DFT results

monoclinic HfO2(010) slab contacted on both sides by TiN(001), Ti atom (bonded to 5 N at 2.05 to 2.13 Å and 1 O at 2.12 Å; bonded to the added O; 2.2 Å into the electrode from the electrode's outer plane) at O on N's site (in the electrode's outer plane) in a stack | r²SCAN ΔSCF (remark: atoms' shifts narrowly missed their lab check; one small model of the interface; the stack has a lower, rebuilt form) | Ti 2p CLS vs. the same atom with the defect absent: 0.09 eV
amorphous Al2O3 film with TiN(001) top and bottom electrodes and 5.2 × 10¹⁴ cm⁻² of extra oxygen, Ti atom (bonded to 6 O at 1.89 to 2.21 Å and 1 N at 2.16 Å; bonded to the added O; 2.0 Å into the amorphous Al2O3 from the electrode's outer plane) at interstitial O (2.1 Å into the amorphous Al2O3 from the electrode's outer plane) in a stack | PBEsol ΔSCF on r²SCAN geometries (remark: atoms' shifts narrowly missed their lab check; one small model of the interface; the stack has a lower, rebuilt form; includes a wider rearrangement of the stack; atoms move off their sites; a final state screened by an electron from the metal, up to 1 eV under the poorly screened one) | Ti 2p CLS vs. the same atom with the defect absent: 0.51 eV | Ti 2p binding-energy shift excluding final-state screening, vs. the same atom with no defect: 0.97 eV | final-state component of the Ti 2p CLS vs. the same atom in the defect-free cell: -0.46 eV
anatase titanium(IV) oxide (I4_1/amd, no. 141), missing oxygen atom (VO), charge +2, atom: Ti with 5 O at 1.80 to 1.93 Å, 1.8 Å from the defect | HSE06 ΔSCF on r²SCAN geometries (remark: such values missed their lab check, which had only other elements) | Ti 2p BE shift vs. pristine crystal: -0.27 eV
amorphous HfO2 and amorphous SiO2 between TiN(001) electrodes with 1.7 more O per nm², Ti atom (bonded to 1 F at 1.98 Å and 5 N at 2.03 to 2.22 Å; bonded to the added F; in the electrode's outer plane against the amorphous HfO2) at interstitial F (1.8 Å into the amorphous HfO2 from the electrode's outer plane) in a stack | LAK ΔSCF on r²SCAN geometries (remark: atoms' shifts narrowly missed their lab check; one small model of the interface; includes a wider rearrangement of the stack) | Ti 2p CLS vs. the same atom with the defect absent: 0.24 eV
monoclinic hafnium(IV) oxide, interstitial titanium atom (Ti_i), charge +2, atom: Ti with 6 O at 1.93 to 2.50 Å and 2 Hf at 2.53 Å, part of the defect | PBEsol ΔSCF on r²SCAN geometries (remark: such values missed their lab check, which had only other elements; the ground state's spin is unsure) | Ti 2p XPS chemical shift vs. Ti on the Hf site (q = 0): -2.28 eV
m-ZrO2(010) with TiN(001) top and bottom electrodes and 5.5 additional O atoms per nm², Ti atom (bonded to 1 O at 1.98 Å and 5 N at 2.09 to 2.14 Å; 2.2 Å from the defect's centre; in the electrode's outer plane) at an O vacancy (2.0 Å into the monoclinic ZrO2(010) from the electrode's outer plane) in a stack | PBEsol ΔSCF on r²SCAN geometries (remark: atoms' shifts narrowly missed their lab check; one small model of the interface; includes a wider rearrangement of the stack; atoms move off their sites; the defect has rebonded away from its first site) | Ti 2p CLS vs. the same atom with the defect absent: -0.49 eV | Ti 2p binding-energy shift excluding final-state screening, vs. the same atom with no defect: -0.45 eV | final-state component of the Ti 2p CLS vs. the same atom in the defect-free cell: -0.04 eV
amorphous SiO2 film with TiN(001) top and bottom electrodes and 1.7 × 10¹⁴ cm⁻² of extra oxygen, Ti atom (bonded to 5 N at 2.01 to 2.15 Å; 3.0 Å from the defect's centre; in the electrode's outer plane) at C on O's site (2.7 Å into the amorphous SiO2 from the electrode's outer plane) in a stack | LAK ΔSCF on r²SCAN geometries (remark: atoms' shifts narrowly missed their lab check; one small model of the interface; atoms move off their sites) | Ti 2p CLS vs. the same atom with the defect absent: 0.08 eV